Calculated properties

PET-OMat-S (machine-learned potential) gives GaInAsSb [Pmm2, no. 25] a softest optical mode frequency at q = 0 (negative if unstable) of 49.39 cm^-1.

PET-OMAD-S+D3(BJ) (machine-learned potential) gives Zn7S4Se3 [R3m] a softest optical mode frequency at q = 0 (negative if unstable) of 30.35 cm^-1.

PBE predicts that cubic perovskite barium zirconium oxide (initial symmetry R3m) has a softest optical mode frequency at q = 0 (negative if unstable) of 97.65 cm^-1, an orientationally averaged electronic relative permittivity ε_r,∞ of 4.877, a directionally averaged long-wavelength refractive index of 2.208 and a double refraction (n_e − n_o) of 0.000. In the lab, BaZrO3 (Pm-3m) shows an electronic permittivity of 4.

PBE gives LaCuOTe (lanthanum copper oxytelluride) [P4/nmm, no. 129] a softest optical mode frequency at q = 0 (negative if unstable) of 23.25 cm^-1.

r2SCAN+rVV10 gives 2H-tungsten(IV) telluride [P6₃/mmc, no. 194] a softest optical mode frequency at q = 0 (negative if unstable) of 21.34 cm^-1.

bond-order (force field) gives CdZn₂Te₃ [C222₁, no. 20] a softest optical mode frequency at q = 0 (negative if unstable) of 61.98 cm^-1.

r²SCAN predicts that Mg2CdZn2S5 [Imm2] has a softest optical mode frequency at q = 0 (negative if unstable) of 49.97 cm^-1, an orientationally averaged electronic relative permittivity ε_r,∞ of 4.701 and a directionally averaged long-wavelength refractive index of 2.168.

SevenNet-l3i5 (machine-learned potential) gives Pb₈S₂Se₃Te₃ [Pmm2, no. 25] a softest optical mode frequency at q = 0 (negative if unstable) of -68.32 cm^-1.

rev-vdW-DF2 gives BSb [P3m1] a softest optical mode frequency at q = 0 (negative if unstable) of 12.79 cm^-1.

SCC-DFTB (tight binding) predicts that hcp Ag [P63/mmc] (-3% biaxial strain in the (0001) plane) has a softest optical mode frequency at q = 0 (negative if unstable) of 37.99 cm^-1.

LDA predicts that CoPbH3 [Cmcm] has a softest optical mode frequency at q = 0 (negative if unstable) of -31.40 cm^-1.

SevenNet-l3i5 (machine-learned potential) predicts that MgTiO₃ (magnesium titanium trioxide) [P4mm, no. 99] has a softest optical mode frequency at q = 0 (negative if unstable) of 101.3 cm^-1.

PBEsol gives HfTiO₄ (hafnium titanate) [P2₁2₁2, no. 18] (sheared by +1.5% between the [100] and [010] axes) a softest optical mode frequency at q = 0 (negative if unstable) of 109.2 cm^-1, an orientationally averaged electronic relative permittivity ε_r,∞ of 6.101 and a directionally averaged long-wavelength refractive index of 2.470. Experiment gives HfTiO4 (orthorhombic, Pbcn) a refractive index of 2.08 (film, at 550 nm, as deposited, XPS Hf:Ti 0.48:0.52).

PBE+D3(BJ) gives InGaSSe [P3m1, no. 156] (ε_biax = +3.6% in the (0001) plane) a softest optical mode frequency at q = 0 (negative if unstable) of 22.76 cm^-1.

PBEsol predicts that a free-standing 2D crystal of WSeTe has a softest optical mode frequency at q = 0 (negative if unstable) of 81.31 cm^-1.

rigid-ion Morse (force field) predicts that cassiterite (tin(IV) oxide) (at p = 5 GPa) has a softest optical mode frequency at q = 0 (negative if unstable) of 157.8 cm^-1.